Formula  Space group  Case  experimental value  Functional  Remark  Result
AlSb  F-43m  N on Sb's site  -  DD-RSH-CAM  spin-orbit coupling matters here, and is left out  acceptor ionization energy (-/0) 1.26 eV; transition level ε(-/0) measured down from the CBM 0.53 eV
B-Ta2O5  C2/c  Bi on Ta's site  -  r2SCAN with HSE06 band edges + a polaron self-interaction correction  spin-orbit coupling matters here, and is left out; the host's gap is unsure; the carriers probably lie mostly on the host's atoms  transition level ε(0/+) measured from the VBM 0.67 eV; donor ionization energy (0/+) 4.07 eV
lateral S divacancy within one S sublayer of unsupported monolayer 2H-MoS2  -  -  -  HSE06  such values missed their lab check  transition level ε(0/+) measured from the VBM -0.10 eV; donor ionization energy (0/+) 2.32 eV; ε(+1/0) − E_vac -6.48 eV; acceptor ionization energy (-/0) 1.64 eV; transition level ε(-/0) measured down from the CBM 0.58 eV; ε(0/-1) − E_vac -4.73 eV
cubic BAs  F-43m  interstitial Cr  -  DD-RSH-CAM  a lower state may be missing; less sure for a partly filled d or f shell; this method missed its lab check  transition level ε(0/+) measured from the VBM 1.42 eV; donor ionization energy (0/+) 0.37 eV
β-silicon nitride  -  Pt replacing Si, minimum-energy configuration at every charge state  -  DD-r2SCAN  not checked against measurements  acceptor ionization energy (-/0) 2.50 eV; pressure derivative of the (0/-1) level position above the valence-band maximum 13 meV/GPa; pressure coefficient of E_C − ε(0/-1) 1 meV/GPa
Ir atom dissolved interstitially in amorphous HfSiO4  -  average of the lowest-energy sites of the cells  -  PBEsol on r2SCAN geometries  not checked against measurements; a learned potential made the glass  transition level ε(+/3+) measured from the VBM 1.14 eV; transition level ε(-/+) measured from the VBM 2.35 eV
an adatom of In on free-standing monolayer 1T-HfS2  -  -  -  r2SCAN+rVV10 + spin-orbit coupling  a shallow level, mostly set by the cell's size; depends on the cell's size; such values missed their lab check  transition level ε(0/+) measured from the VBM 1.33 eV; donor ionization energy (0/+) 0.24 eV; ε(+1/0) − E_vac -5.31 eV
monoclinic hafnium oxide  -  native O interstitial, total magnetization (μB): 1 for q = +1, 0 for q = 0  -  r²SCAN  this method missed its lab check  transition level ε(0/+) measured from the VBM 0.31 eV; donor ionization energy (0/+) 4.28 eV
HfSiO4  I41/amd  Ti on Hf's site, in its lowest form at each charge  -  DD-r2SCAN  not checked against measurements  transition level ε(2-/-) measured from the VBM 7.10 eV; pressure derivative of the (-1/-2) level position above the valence-band maximum 46 meV/GPa; pressure coefficient of E_C − ε(-1/-2) -21 meV/GPa
Zn on Sn's site in free-standing monolayer 1T-SnSe2  -  -  -  rev-vdW-DF2  such values missed their lab check  transition level ε(2-/0) measured from the VBM 1.18 eV; transition level ε(2-/0) measured down from the CBM -0.47 eV; ε(0/-2) − E_vac -5.00 eV
diamond-cubic Ge  Fd-3m  Mn on Ge's site, in its lowest form at each charge  Ge (Fd-3m): defect level above the valence band = 0.16 eV (for Mn, 300 K, acceptor)  HSE06  -  acceptor ionization energy (-/0) 0.16 eV; pressure derivative of the (0/-1) level position above the valence-band maximum 6 meV/GPa; pressure coefficient of E_C − ε(0/-1) 44 meV/GPa
wurtzite indium nitride  -  interstitial Cu atom  -  DD-RSH-CAM + a hydrogenic model with r2SCAN's band mass  an unsure finite-size correction; a lower state may be missing; less sure for a partly filled d or f shell; this method missed its lab check  transition level ε(0/+) measured from the VBM 0.68 eV; donor ionization energy (0/+) 0.00 eV
diamond (carbon)  -  substitutional O atom, minimum-energy configuration at every charge state  C60 (Fm-3m): defect level below the conduction band = 0.3 eV (film, for O, acceptor-like recombination centre)  DD-r2SCAN  the spin is unsure  acceptor ionization energy (-/0) 4.36 eV; pressure derivative of the (0/-1) level position above the valence-band maximum 4 meV/GPa; pressure coefficient of E_C − ε(0/-1) 2 meV/GPa
Sn on In's site beside a vacancy of Se in free-standing monolayer InSe  -  -  -  rev-vdW-DF2  such values missed their lab check  acceptor ionization energy (-/0) 1.26 eV; transition level ε(-/0) measured down from the CBM 0.20 eV; ε(0/-1) − E_vac -4.90 eV
N-site Ni substitutional in a freestanding hexagonal BN sheet  -  -  -  rev-vdW-DF2  such values missed their lab check  transition level ε(0/+) measured from the VBM 1.36 eV; ε(+1/0) − E_vac -4.61 eV; acceptor ionization energy (-/0) 3.98 eV; ε(0/-1) − E_vac -1.99 eV
bixbyite indium oxide  Ia-3, #206  Zr replacing In, 24d site, 6-fold O coordination, mean distance 2.19 Å  -  DD-RSH-CAM + a hydrogenic model with r2SCAN's band mass  less sure for a partly filled d or f shell; the host's gap may be too wide; this method missed its lab check  transition level ε(0/+) measured from the VBM 3.65 eV; donor ionization energy (0/+) 0.03 eV
interstitial O in amorphous In-Ga oxide (In:Ga = 2:1)  -  at a site where it rests at charge 0 as a peroxide ion, with O bonded to In at 2.12 Å, In at 2.19 Å, and O bonded to In at 2.22 Å, In at 2.25 Å, In at 2.35 Å  -  HSE06  a learned potential made the glass; not checked against measurements, and a related check on crystals missed; one site in one model  transition level ε(2-/0) measured from the VBM 1.79 eV
cubic yttrium oxide  -  Ir replacing Y, 8a site, CN = 6 (O), d_avg = 2.28 Å  -  HSE06  spin-orbit coupling matters here, and is left out; less sure for a partly filled d or f shell; a charge may not be stable; the host's gap may be too narrow  acceptor ionization energy (-/0) 4.52 eV; transition level ε(-/0) measured down from the CBM 1.13 eV; transition level ε(2-/-) measured from the VBM 4.71 eV; transition level ε(2-/-) measured down from the CBM 0.94 eV
InAl7N8  Cm, #8  interstitial W atom, ordered phase of the alloy  -  r2SCAN with HSE06 band edges  a lower state may be missing; spin-orbit coupling matters here, and is left out; less sure for a partly filled d or f shell; a charge may not be stable; an unsure finite-size correction; the host's gap may be too narrow  transition level ε(5+/6+) measured from the VBM 0.08 eV; transition level ε(5+/6+) measured down from the CBM 4.45 eV; transition level ε(4+/5+) measured from the VBM 0.22 eV; transition level ε(4+/5+) measured down from the CBM 4.31 eV
substitutional Ge on the Sn site in freestanding SnO monolayer  -  -  -  dielectric-dependent range-separated hybrid r2SCAN  one charge is never the lowest in HSE06 (negative U); such values missed their lab check  transition level ε(0/+) measured from the VBM 1.26 eV; donor ionization energy (0/+) 4.36 eV; ε(+1/0) − E_vac -5.80 eV
a vacancy of Se beside a vacancy of Se in the same plane in free-standing monolayer 1T-PtSe2  -  -  -  rev-vdW-DF2  an unsure charge correction; such values missed their lab check  transition level ε(+/2+) measured from the VBM -0.62 eV; transition level ε(+/2+) measured down from the CBM 1.93 eV; ε(+2/+1) − E_vac -6.49 eV
corundum (alumina)  -  Al monovacancy, M_tot = 2 μ_B at q = +1, M_tot = 3 μ_B at q = 0, metastable state at q = +1  -  HSE06  may be a broken-symmetry spin state; the spin is unsure  transition level ε(0/+) measured from the VBM 0.95 eV; donor ionization energy (0/+) 7.16 eV
B4 zinc oxide  -  complex of Cu replacing Zn and an interstitial H atom, minimum-energy configuration at every charge state  -  DD-r2SCAN  not checked against measurements  transition level ε(0/+) measured from the VBM 2.30 eV; pressure derivative of the (+1/0) level position above the valence-band maximum -9 meV/GPa; pressure coefficient of E_C − ε(+1/0) 25 meV/GPa
YAl3N4  Cm, #8  Ru replacing Al, atomically ordered alloy, substitution at the 2a Wyckoff site, 4 neighbouring N atoms, average site–N distance 1.95 Å  -  HSE06  less sure for a partly filled d or f shell; the host's gap may be too narrow  acceptor ionization energy (-/0) 2.54 eV; transition level ε(-/0) measured down from the CBM 1.20 eV; transition level ε(2-/-) measured from the VBM 3.40 eV; transition level ε(2-/-) measured down from the CBM 0.34 eV
tantalum substituting for molybdenum next to one hydrogen adatom in free-standing monolayer 2H-MoTe2  -  -  -  r2SCAN+rVV10  the carrier is lower when delocalised; the same atoms are lower as another defect; such values missed their lab check  transition level ε(0/+) measured from the VBM -0.29 eV; donor ionization energy (0/+) 1.46 eV; ε(+1/0) − E_vac -5.36 eV
Al adatom on free-standing monolayer 2H-WSe2  -  -  -  r2SCAN+rVV10 + spin-orbit coupling  such values missed their lab check  transition level ε(0/+) measured from the VBM 0.99 eV; donor ionization energy (0/+) 0.42 eV; ε(+1/0) − E_vac -4.10 eV; acceptor ionization energy (-/0) 1.70 eV; transition level ε(-/0) measured down from the CBM -0.29 eV; ε(0/-1) − E_vac -3.39 eV
wurtzite gallium nitride  -  W replacing Ga, minimum-energy configuration at every charge state  -  DD-r2SCAN  not checked against measurements  transition level ε(2+/3+) measured from the VBM 1.59 eV; pressure derivative of the (+3/+2) level position above the valence-band maximum -14 meV/GPa; pressure coefficient of E_C − ε(+3/+2) 52 meV/GPa
a vacancy of Se beside a vacancy of Se across the layer in free-standing monolayer SnSe (puckered)  -  -  -  rev-vdW-DF2  such values missed their lab check  acceptor ionization energy (-/0) 0.83 eV; transition level ε(-/0) measured down from the CBM 0.18 eV; ε(0/-1) − E_vac -3.70 eV
amorphous indium zinc oxide (In:Zn = 5:1 in atomic ratio) with interstitial oxygen  -  mean across sites  -  HSE06  a learned potential made the glass; not checked against measurements, and a related check on crystals missed  transition level ε(2-/0) measured from the VBM 1.46 eV
α-GeSe  Pnma  Br on Se's site  -  DD-RSH-CAM  a charge may not be stable; this method missed its lab check  transition level ε(-/+) measured from the VBM 1.22 eV; transition level ε(-/+) measured down from the CBM 0.07 eV
Dy2O3  Ia-3  Ta on Dy's site, on the 24d site with 6 O neighbours at a mean 2.28 Å  -  HSE06  spin-orbit coupling matters here, and is left out; less sure for a partly filled d or f shell; a charge may not be stable; the host's gap may be too narrow  transition level ε(+/2+) measured from the VBM 4.63 eV; transition level ε(+/2+) measured down from the CBM 0.84 eV; transition level ε(0/+) measured from the VBM 4.74 eV; donor ionization energy (0/+) 0.73 eV
hexagonal molybdenum disilicide  -  Se replacing Si  -  r2SCAN with HSE06 band edges  an unsure finite-size correction; a charge may not be stable; this method missed its lab check  transition level ε(+/2+) measured from the VBM 0.26 eV; transition level ε(+/2+) measured down from the CBM 0.28 eV; transition level ε(0/+) measured from the VBM 0.30 eV; donor ionization energy (0/+) 0.24 eV